Simulation summary

crystal	space group	system	functional	result
Mg9CdZn10O20 (magnesium cadmium zinc oxide)	Pm	(001) face	r2SCAN+rVV10	ionization energy (IE) calculated with a semilocal XC functional 6.62 eV; χ (semilocal DFT) 4.37 eV
HgZn4BeTe6 (mercury zinc beryllium telluride)	C222	-	r2SCAN+rVV10	shear modulus μ 25 GPa; modulus of elasticity 64 GPa
Cs2AgVS4 (cesium silver vanadium sulfide)	Fddd	-	DFT (r2SCAN)	ρ_calc 3.63 g cm⁻³; E_compound − E_competing phases -45 meV per atom; cohesive energy of the solid 3.76 eV/atom
Ba5Ti3O12	P4/nmm	-	r2SCAN+rVV10	heat of formation -3.22 eV/atom
Ag3Br4 (silver bromide)	R-3m	-	r2SCAN+rVV10	heat of formation -0.36 eV/atom
Ca2PaN3 (calcium protactinium nitride)	C2/c	(131) face	DFT (r2SCAN)	γ_surf 0.89 J m-2
Pd5RhTe4 (palladium rhodium telluride)	P1	(001) face	DFT (r2SCAN)	E_ad of H using r²SCAN -0.13 eV
HfW2O8	P213	-	hybrid DFT (HSE06)	calculated min. direct gap 5.54 eV
Ti3TaOs5Ge	P21/m	-	DFT (r2SCAN)	bulk modulus 273 GPa
Lu2Hf2O7	C2/m	-	DFT (r2SCAN)	shear modulus μ 29 GPa; modulus of elasticity 82 GPa
Ti3P2SI	P3m1	-	r2SCAN+D4	heat of formation -1.22 eV/atom
Bi5La3O8I8	Cmm2	-	DFT (r2SCAN)	ε_elec from r2SCAN 5.79
MnV2Se3 (manganese vanadium selenide)	P-6m2	-	DFT (r2SCAN)	calculated bandgap energy 1.00 eV
NaLiIn2Te4 (sodium lithium indium telluride)	R-3m	-	r2SCAN+rVV10	bulk modulus 35 GPa
CoIrPd8	Cmmm	-	DFT (r2SCAN)	maximum atomic magnetic moment μ_max 2.36 μ_B; magnetic polarization J 0.39 T; modulus of the electron spin polarization P(E_F) 32 %; energy of the lowest non-ferromagnetic order relative to the ferromagnetic state 12 meV per magnetic atom
Na2SeS (0001)	P-3m1	-	r2SCAN+rVV10	γ_surf 0.46 J m-2